Computed values

| Compound | Symmetry | Method | Result |
|---|---|---|---|
| strontium manganese oxide (SrMnO3) | P6_3mc, hexagonal | r2SCAN+U | average atomic basin volume of strontium from Bader analysis 16.9 Å3; average atomic basin volume of manganese from Bader analysis 6.5 Å3; average atomic basin volume of oxygen from Bader analysis 13.2 Å3 |
| C10H24CdCl2N4S2 | P-1, triclinic | r2SCAN+rVV10 | average atomic basin volume of nitrogen from Bader analysis 16.2 Å3; average atomic basin volume of hydrogen from Bader analysis 5.7 Å3; average atomic basin volume of cadmium from Bader analysis 15.8 Å3; average atomic basin volume of carbon from Bader analysis 9.1 Å3; average atomic basin volume of sulfur from Bader analysis 30.8 Å3; average atomic basin volume of chlorine from Bader analysis 33.0 Å3 |
| RbInCl2F2 | P4/mmm, tetragonal | r2SCAN+rVV10 | average atomic basin volume of rubidium from Bader analysis 27.8 Å3; average atomic basin volume of indium from Bader analysis 11.8 Å3; average atomic basin volume of chlorine from Bader analysis 32.8 Å3; average atomic basin volume of fluorine from Bader analysis 16.7 Å3 |
| francium gadolinium cadmium selenide (FrGdCdSe3) | Cmcm, orthorhombic | r2SCAN+rVV10 | average atomic basin volume of francium from Bader analysis 42.4 Å3; average atomic basin volume of gadolinium from Bader analysis 17.6 Å3; average atomic basin volume of cadmium from Bader analysis 20.1 Å3; average atomic basin volume of selenium from Bader analysis 37.6 Å3 |
| YSi3 | Cmcm | DFT (r2SCAN) | average atomic basin volume of yttrium from Bader analysis 15.0 Å3; average atomic basin volume of silicon from Bader analysis 20.4 Å3 |
| Co-Rh compound Co5Rh | Amm2, orthorhombic | DFT (r2SCAN) | average atomic basin volume of cobalt from Bader analysis 10.7 Å3; average atomic basin volume of rhodium from Bader analysis 14.4 Å3 |
| Sr-Ag-In compound SrAg2In2 | Pnma, orthorhombic | DFT (r2SCAN) | average atomic basin volume of strontium from Bader analysis 20.9 Å3; average atomic basin volume of silver from Bader analysis 26.3 Å3; average atomic basin volume of indium from Bader analysis 26.3 Å3 |
| La6Ge2SbTe3 | C2/m | r2SCAN+rVV10 | average atomic basin volume of lanthanum from Bader analysis 24.4 Å3; average atomic basin volume of germanium from Bader analysis 38.4 Å3; average atomic basin volume of antimony from Bader analysis 43.0 Å3; average atomic basin volume of tellurium from Bader analysis 43.8 Å3 |
| Mg-Zr-Ir-Zn compound MgZrIr4Zn2 | P4/mmm, tetragonal | DFT (r2SCAN) | average atomic basin volume of magnesium from Bader analysis 4.7 Å3; average atomic basin volume of zirconium from Bader analysis 11.2 Å3; average atomic basin volume of iridium from Bader analysis 20.5 Å3; average atomic basin volume of zinc from Bader analysis 10.5 Å3 |
| V-Cr-Fe compound V6CrFe | C2/m, monoclinic | DFT (r2SCAN) | average atomic basin volume of vanadium from Bader analysis 12.2 Å3; average atomic basin volume of chromium from Bader analysis 13.9 Å3; average atomic basin volume of iron from Bader analysis 15.5 Å3 |
| molybdenum chromium platinum nitride (MoCr2PtN) | P4/mmm, tetragonal | DFT (r2SCAN) | average atomic basin volume of molybdenum from Bader analysis 13.0 Å3; average atomic basin volume of chromium from Bader analysis 9.8 Å3; average atomic basin volume of platinum from Bader analysis 21.8 Å3; average atomic basin volume of nitrogen from Bader analysis 8.7 Å3 |
| Ba-Sr-Pd compound Ba2Sr4Pd | P2/m, monoclinic | DFT (r2SCAN) | average atomic basin volume of barium from Bader analysis 69.1 Å3; average atomic basin volume of strontium from Bader analysis 43.1 Å3; average atomic basin volume of palladium from Bader analysis 54.0 Å3 |
| Y-Ag-Al compound Y2Ag5Al5 | Pmmm, orthorhombic | DFT (r2SCAN) | average atomic basin volume of yttrium from Bader analysis 16.9 Å3; average atomic basin volume of silver from Bader analysis 23.3 Å3; average atomic basin volume of aluminum from Bader analysis 15.1 Å3 |
| copper niobium oxide (Cu2Nb8O21) | C2/m, monoclinic | DFT (r2SCAN) | average atomic basin volume of copper from Bader analysis 11.5 Å3; average atomic basin volume of niobium from Bader analysis 8.9 Å3; average atomic basin volume of oxygen from Bader analysis 11.8 Å3 |
| calcium zinc antimonide (CaZn2Sb2) | P-3m1, trigonal | r2SCAN+rVV10 | average atomic basin volume of calcium from Bader analysis 14.9 Å3; average atomic basin volume of zinc from Bader analysis 17.3 Å3; average atomic basin volume of antimony from Bader analysis 38.0 Å3 |
| C16H28CuN2O10S4 | P-1, triclinic | r2SCAN+rVV10 | average atomic basin volume of nitrogen from Bader analysis 10.2 Å3; average atomic basin volume of hydrogen from Bader analysis 4.6 Å3; average atomic basin volume of copper from Bader analysis 13.6 Å3; average atomic basin volume of carbon from Bader analysis 7.2 Å3; average atomic basin volume of oxygen from Bader analysis 17.4 Å3; average atomic basin volume of sulfur from Bader analysis 27.9 Å3 |
| calcium nickel rhodium germanide (Ca2Ni3RhGe4) | P-4m2, tetragonal | DFT (r2SCAN) | average atomic basin volume of calcium from Bader analysis 12.9 Å3; average atomic basin volume of nickel from Bader analysis 15.2 Å3; average atomic basin volume of rhodium from Bader analysis 19.8 Å3; average atomic basin volume of germanium from Bader analysis 18.1 Å3 |
| Hf2Cu5Zn5 | Pmmm | DFT (r2SCAN) | average atomic basin volume of hafnium from Bader analysis 15.8 Å3; average atomic basin volume of copper from Bader analysis 13.8 Å3; average atomic basin volume of zinc from Bader analysis 13.9 Å3 |
| quartz-type BPO4 | P3121 | DFT (r2SCAN) | average atomic basin volume of boron from Bader analysis 1.1 Å3; average atomic basin volume of phosphorus from Bader analysis 2.6 Å3; average atomic basin volume of oxygen from Bader analysis 13.5 Å3 |
| Ti-Mo-Mn compound Ti3MoMn | Cmcm, orthorhombic | DFT (r2SCAN) | average atomic basin volume of titanium from Bader analysis 12.5 Å3; average atomic basin volume of molybdenum from Bader analysis 23.7 Å3; average atomic basin volume of manganese from Bader analysis 18.1 Å3 |
| BiCr3(BO3)4 | R32 | r2SCAN+U | average atomic basin volume of bismuth from Bader analysis 16.8 Å3; average atomic basin volume of chromium from Bader analysis 7.7 Å3; average atomic basin volume of boron from Bader analysis 1.5 Å3; average atomic basin volume of oxygen from Bader analysis 12.6 Å3 |
| Mg-Mn-Sn compound MgMnSn | Pnma, orthorhombic | DFT (r2SCAN) | average atomic basin volume of magnesium from Bader analysis 7.5 Å3; average atomic basin volume of manganese from Bader analysis 17.6 Å3; average atomic basin volume of tin from Bader analysis 38.8 Å3 |
| Er-Ni-Al compound Er3Ni6Al2 | Im-3m, cubic | DFT (r2SCAN) | average atomic basin volume of erbium from Bader analysis 17.3 Å3; average atomic basin volume of nickel from Bader analysis 16.2 Å3; average atomic basin volume of aluminum from Bader analysis 10.7 Å3 |
| α-Al2S3 | P6_1, hexagonal | DFT (r2SCAN) | average atomic basin volume of aluminum from Bader analysis 5.1 Å3; average atomic basin volume of sulfur from Bader analysis 32.2 Å3 |